Computed values

Calculations on an O atom (bonded to 2 In and 1 Ga; 3.11 Å from the defect) at interstitial H (charge -1; as H on metal; nearest metals In at 1.9 Å, In at 1.9 Å, In at 2.8 Å, Ga at 3.0 Å and Ga at 3.1 Å) in amorphous 2:3:1 indium-gallium-zinc oxide with LAK on r2SCAN geometries (remark: such values missed their lab check; a learned potential made the glass; usually not the lowest form at this charge; includes a lasting rearrangement of the glass) yield a C_Q (e²qQ/h) of ¹⁷O of 4.72 MHz.
Calculations on an O atom (bonded to 1 In, 1 Ga and 2 Zn; 3.86 Å from the defect) at interstitial H (charge +1; as a hydroxyl; nearest metals Zn at 2.4 Å, In at 2.7 Å, In at 2.8 Å, Zn at 2.9 Å and Ga at 3.2 Å) in amorphous 1:4:1 indium-gallium-zinc oxide with r2SCAN (remark: such values missed their lab check; a learned potential made the glass) yield a C_Q (e²qQ/h) of ¹⁷O of 3.44 MHz and an EFG tensor asymmetry of 0.80.
Calculations on an O atom (bonded to 1 In, 1 Ga and 2 Zn; to 1 In and 2 Zn without the defect; 3.12 Å from the defect) at interstitial H (charge +1; as a hydroxyl; nearest metals Zn at 2.5 Å, Zn at 2.6 Å, In at 2.8 Å, In at 2.8 Å and In at 3.2 Å) in amorphous In-Ga-Zn oxide (In:Ga:Zn = 2:1:2) with r2SCAN (remark: such values missed their lab check; a learned potential made the glass; includes a lasting rearrangement of the glass) yield a C_Q (e²qQ/h) of ¹⁷O of -2.79 MHz and an EFG tensor asymmetry of 0.68.
With LAK on r2SCAN geometries, we obtain for an O atom (bonded to 2 In and 1 Zn; to 3 In and 1 Zn without the defect; 3.01 Å from the defect) at an O vacancy (charge 0; the missing O was bonded to 3 In; nearest metals In at 1.3 Å, In at 1.7 Å, In at 3.4 Å, Zn at 3.5 Å and In at 3.5 Å) in amorphous In-Zn-O with In:Zn = 2:1 (remark: such values missed their lab check; a learned potential made the glass; the structure isn't a minimum in HSE06; it may ionize in a larger cell; includes a lasting rearrangement of the glass) a C_Q (e²qQ/h) of ¹⁷O of 2.33 MHz.
Calculations on an O atom (bonded to 3 In; 3.55 Å from the defect) at an O vacancy (charge +2; the missing O was bonded to 3 In and 1 Ga; nearest metals In at 2.3 Å, Ga at 2.4 Å, In at 2.5 Å, In at 3.2 Å and Ga at 3.5 Å) in amorphous In-Ga-O with In:Ga = 2:1 with LAK on r2SCAN geometries (remark: such values missed their lab check; a learned potential made the glass) yield a C_Q (e²qQ/h) of ¹⁷O of 4.92 MHz.
With HSE06 on r2SCAN geometries, we obtain for an O atom (bonded to 2 Ga and 1 Zn; 3.14 Å from the defect) at interstitial H (charge +1; as a hydroxyl; nearest metals Zn at 2.5 Å, Ga at 2.5 Å, Ga at 2.5 Å, Ga at 2.6 Å and Zn at 2.8 Å) in amorphous Ga-Zn-O with Ga:Zn = 1:1 (remark: such values missed their lab check; a learned potential made the glass; includes a lasting rearrangement of the glass) a C_Q (e²qQ/h) of ¹⁷O of 5.30 MHz.
Calculations on an O atom (bonded to 3 In at 2.03 to 2.16 Å) in amorphous In-Ga-O with In:Ga = 3:1 (non-defective cell, melt-quench realization 6) with r2SCAN with semicore states (remark: such values missed their lab check; a learned potential made the glass) yield a C_Q (e²qQ/h) of ¹⁷O of 5.86 MHz.
Calculations on an O atom (bonded to 4 Zn; 3.47 Å from the defect) at interstitial H (charge -1; as H on metal; nearest metals Zn at 1.6 Å, Zn at 1.7 Å, Zn at 2.9 Å, Zn at 3.2 Å and Zn at 3.2 Å) in amorphous In-Zn oxide (In:Zn = 1:5) with HSE06 on r2SCAN geometries (remark: such values missed their lab check; a learned potential made the glass; usually not the lowest form at this charge; includes a lasting rearrangement of the glass) yield a C_Q (e²qQ/h) of ¹⁷O of -1.52 MHz.
Calculations on an O atom (bonded to 1 Ga and 2 Zn; 2.67 Å from the defect) at an O vacancy with one H 2.7 Å away (charge -1; as H on metal; the missing O was bonded to 2 In and 1 Zn; the metals nearest to the vacant site are Zn at 1.7 Å, In at 1.7 Å, In at 2.3 Å, Zn at 3.2 Å and In at 3.3 Å) in low-density a-InGaZnO₄ (ρ = 5.53 g/cm³) with HSE06 on r2SCAN geometries (remark: such values missed their lab check; a learned potential made the glass; metals trap two of the electrons, and in HSE06 such forms are almost never as stable as charge +1) yield a C_Q (e²qQ/h) of ¹⁷O of 5.14 MHz.
Calculations on an O atom (bonded to 1 In and 2 Ga; 3.09 Å from the defect) at an O vacancy (charge +2; the missing O was bonded to 2 In, 1 Ga and 1 Zn; nearest metals Ga at 2.1 Å, In at 2.3 Å, Zn at 2.6 Å, In at 3.1 Å and Zn at 3.3 Å) in amorphous 1:2:1 indium-gallium-zinc oxide with r2SCAN (remark: such values missed their lab check; a learned potential made the glass) yield a C_Q (e²qQ/h) of ¹⁷O of 4.47 MHz and an EFG tensor asymmetry of 0.08.
With LAK on r2SCAN geometries, we obtain for an O atom (bonded to 1 In and 3 Zn; 3.66 Å from the defect) at an O vacancy (charge +2; the missing O was bonded to 3 In and 1 Zn; nearest metals In at 2.1 Å, In at 2.4 Å, In at 2.7 Å, Zn at 2.8 Å and Zn at 3.4 Å) in amorphous 2:1:3 indium-gallium-zinc oxide (remark: such values missed their lab check; a learned potential made the glass; includes a lasting rearrangement of the glass; the sign means little, as η is near 1) a C_Q (e²qQ/h) of ¹⁷O of 2.39 MHz.
Calculations on an O atom (bonded to 2 Ga and 1 Zn; 3.93 Å from the defect) at an O vacancy (charge 0; the missing O was bonded to 3 Ga; nearest metals Ga at 1.6 Å, Ga at 1.6 Å, Ga at 2.9 Å, Zn at 3.7 Å and Ga at 3.7 Å) in amorphous Ga-Zn-O with Ga:Zn = 5:1 with HSE06 on r2SCAN geometries (remark: such values missed their lab check; a learned potential made the glass) yield a C_Q (e²qQ/h) of ¹⁷O of 5.72 MHz.